{"formula": "α-cristobalite SiO2(101) with 4.9 single silanols per nm²", "case": "reaction O-BCl2* + H2O2 → O-BCl(OOH)* + HCl (co-reactant's ligand exchange; following O-H* + BCl3 → O-BCl2* + HCl; the grafted B is bonded to one O of the surface), 1.63 nm² cell", "xc": "rev-vdW-DF2//r2SCAN+rVV10", "remark": "not checked against measurements", "reactant adsorption energy (negative if bound) [eV]": -0.80, "final-state energy with the by-product desorbed, referenced to the isolated reactants [eV]": -0.42, "reaction energy from separated reactants to separated products at the most favorable site found [eV]": -0.72, "relative energy of the adsorbed product state before desorption (separated reactants = 0) [eV]": -0.92, "desorption energy E_des of the gaseous product [eV]": 0.49}
{"formula": "Ge(100)-(2×1), with one H on each dimer atom", "case": "etch step (*Ge)2(*GeH)GeF + HF(g) → (*Ge)2GeF2 + *GeH2 (HF breaking the Ge-Ge dimer bond), 1.28 nm² cell", "xc": "r2SCAN+rVV10", "remark": "not checked against measurements", "reactant adsorption energy (negative if bound) [eV]": -0.56}
{"formula": "H/Si(110) at a coverage of one H on every top-layer Si atom", "case": "etch step (*Si)(*SiH)2Si(CH3) + HCl(g) → (*Si)(*SiH)SiCl(CH3) + *SiH2 (HCl breaking the Si-Si chain bond), A_cell = 1.25 nm²", "xc": "HSE06-D3(BJ)//r2SCAN+rVV10 with a ωB97M-V cluster correction", "remark": "not checked against measurements", "reactant adsorption energy (negative if bound) [eV]": -0.15, "relative energy of the product (separated reactants = 0) [eV]": 1.30}